Calculated properties

Formula	Symmetry	Functional	Result
monoclinic Y6GeAs2Se3	#12	DFT (r2SCAN)	mean Bader charge (Y) 1.77 e; mean Bader charge (Ge) -2.15 e; mean Bader charge (As) -1.95 e; mean Bader charge (Se) -1.53 e
orthorhombic Sc6Ir5Pt	#65	DFT (r2SCAN)	mean Bader charge (Sc) 1.64 e; mean Bader charge (Ir) -1.66 e; mean Bader charge (Pt) -1.57 e
CsYVCl6	P312	r2SCAN+U+rVV10	mean Bader charge (Cs) 0.90 e; mean Bader charge (Y) 2.18 e; mean Bader charge (V) 1.45 e; mean Bader charge (Cl) -0.76 e
orthorhombic Ca2Pd5Bi3	#36	DFT (r2SCAN)	mean Bader charge (Ca) 1.41 e; mean Bader charge (Pd) -0.54 e; mean Bader charge (Bi) -0.04 e
CdTeO4	P2/c	DFT (r2SCAN)	mean Bader charge (Cd) 1.43 e; mean Bader charge (Te) 3.38 e; mean Bader charge (O) -1.20 e
orthorhombic ordered InSb0.75P0.25	#25	r2SCAN+rVV10	mean Bader charge (In) 0.64 e; mean Bader charge (Sb) -0.54 e; mean Bader charge (P) -0.92 e
half-Heusler TaPtGa	-	DFT (r2SCAN)	mean Bader charge (Ta) 1.63 e; mean Bader charge (Pt) -1.94 e; mean Bader charge (Ga) 0.31 e
monoclinic La6BiSb3As2	#12	r2SCAN+rVV10	mean Bader charge (La) 1.62 e; mean Bader charge (Bi) -1.50 e; mean Bader charge (Sb) -1.59 e; mean Bader charge (As) -1.71 e